Crystal  Symmetry  Case  Theory  Remark  Result
clean Si(001)-2×1  -  band of the rock of SiH3 bonded to Sn (2 modes per cell) at the reacting site after the step SiH4(g) → SiH3* + H* (at the two atoms of one dimer (bare Si and bare Sn)), 2.4 nm² cell  DFT (PBEsol)  not checked against measurements; the product may have lower forms; rough, from few k-points  in-plane infrared intensity I$_x$ + I$_y$ per cell 62 km/mol
gaseous InBr3  -  name: indium tribromide  ωB97X-D3(BJ)  -  centre-to-ligand In–Br distance 2.418 Å; angle subtended at In by two Br atoms 120 deg
the gas-phase ion-pair formation e⁻ + Mo(cod)(CO)3 → Mo(cod)(CO)2⁻ + CO⁺ + e⁻  -  cod: 1,5-cyclooctadiene  ωB97M-V//ωB97X-D3(BJ)  not checked against measurements  thermochemical threshold E$_{th}$(0 K) 14.98 eV
tetragonal P42/nmc ZrO$_2$ with Y and Nb substituting 6.25% and 6.25% of the cations, respectively  -  no applied stress, one SQS realization with cell contents Zr$_{28}$Y$_2$Nb$_2$O$_{64}$  r²SCAN+rVV10  -  average effective coordination number of O 3.2; mean interatomic distance from O to its bonded neighbors 2.145 Å
Al(N(CH3)2) adsorbed on Mo(321)  -  -  optB88-vdW//rev-vdW-DF2  the same calculation in rev-vdW-DF2 missed its lab check  formation energy referenced to solid Al and gas-phase CH$_4$, NH$_3$ and H$_2$ -0.88 eV
reaction Rh(C2H4)2(acac)* + O* → Rh(C2H4)2* + CH3C(O)2CHC(CH3)O* on Rh(111)  -  acac: acetylacetonate  optB88-vdW//rev-vdW-DF2  the same calculation in rev-vdW-DF2 missed its lab check; only an estimate, as no saddle converged  activation barrier with respect to the separately adsorbed reactants 1.54 eV
gas-phase DEA reaction SiHCl + e⁻ → SiH⁻ + Cl  -  -  PBE0-D3(BJ)//ωB97X-D3(BJ)  not checked against measurements  thermochemical threshold E$_{th}$(0 K) 3.04 eV
SiMe2(NMe2)2 adsorbed on bare α-Al2O3(0001)  -  0.73 intact molecules per nm²  r²SCAN+rVV10  at best metastable, as a reacted form is lower in r2SCAN+rVV10  net Bader charge of the adsorbate 0.02 e; vacuum level shift ΔE$_{vac}$ due to adsorption -1.09 eV
third transition state in the aqueous cleavage of the Si-Ge bond of SiH2(GeH3)-GeH3 (a cluster model of SiGe) by water (helped by ethylenediamine)  -  3 further explicit waters, etchant at 1 mol/L, associative path; at this point: H transfer  ωB97M-V/SMD//B3LYP-D4  -  IAO charge on the central Si atom 0.87 e; leaving Ge atom charge (IAO) -0.10 e
Co1 Si2  Fm-3m, #225  fluorite, sheared on the (001) plane in the [100] direction, all other stresses relaxed to zero  DFT (PBEsol)  not checked against measurements; in r2SCAN an instability sets in before the peak  engineering shear strain γ at the ideal shear strength 27.1 %
amorphous 2:1:1 indium-gallium-zinc oxide  -  In atom (bonded to 5 O; 3.81 Å from the defect) at interstitial H (charge -1; as H on metal; nearest metals In at 1.9 Å, In at 2.0 Å, Ga at 3.2 Å, Ga at 3.3 Å and In at 3.3 Å)  r2SCAN meta-GGA  such values missed their lab check, which had only other elements; a learned potential made the glass; usually not the lowest form at this charge  ¹¹⁵In quadrupole coupling C_Q (eQV_zz/h) 205 MHz; EFG tensor asymmetry 0.37
an antiparallel bilayer of SnS2 in AbC AcB stacking  -  under a vertical pressure of 1 GPa, sites lettered from the bottom, anions in capitals  r²SCAN+rVV10  not checked against measurements  E$_v$ relative to the top-surface vacuum level (maximum at k = 0.32 × ΓM from Γ) -7.078 eV; projected weight of the highest-energy valence band state on layer 1 from the bottom 56 %; projected weight of the highest-energy valence band state on layer 2 from the bottom 44 %; M-point conduction-band minimum (CBM) measured from the upper-surface vacuum level -5.251 eV; fraction of the CBM probability density in layer 1 from the bottom 36 %; fraction of the CBM probability density in layer 2 from the bottom 64 %
tetragonal (P42/nmc) Hf0.5Zr0.5O2 with Fe on 6.25% of the cation sites and compensating vacancies on 1.56% of the O sites  -  stress-free, one quasi-random Hf15Zr15Fe2O63 cell  r2SCAN meta-GGA  the same calculation in r2SCAN+rVV10 missed its lab check; the cell is held, and may deform if free; linear only in small fields; functionals disagree widely  orientationally averaged static dielectric constant, clamped cell 63.0; lowest eigenvalue of the clamped static dielectric tensor 19.9; intermediate principal low-frequency dielectric constant at constant strain, ionic plus electronic 57.2; largest principal low-frequency dielectric constant, clamped (fixed strain) 112.0
the gas-phase dissociation RuF3(NH2) → RuF2(NH2) + F  -  -  ωB97M-V//ωB97X-D3(BJ)  not checked against measurements; a ground state's spin is unsure  BDE(0 K) 3.33 eV
amorphous In-Zn oxide (In:Zn = 1:3)  -  O atom (neighbours Zn at 1.90 Å (which has 4 O), Zn at 2.04 Å (5 O), In at 2.09 Å (5 O), Zn at 2.22 Å (5 O)), defect-free, quenched sample 2, 1 eV broadening, energy scale calibrated to ZnO's measured peak  r²SCAN with half a core hole  such values missed their lab check; a learned potential made the glass  oxygen K-edge photoabsorption onset (defined by σ reaching 0.25 Mb) 531.48 eV; center of gravity of the O K-edge absorption from 528 to 548 eV 538.69 eV; O K-edge XANES peak energy (peak 1 of 2) 533.5 eV; energy of the 2nd of 2 peaks in the O K-edge XANES 539.9 eV
elementary step WOCl$_2$* + * → WCl$_2$* + O* on W(110)  -  -  RPBE//rev-vdW-DF2  this method puts whole depositions too far uphill  surface reaction energy ΔE, each adsorbate in its own cell -0.72 eV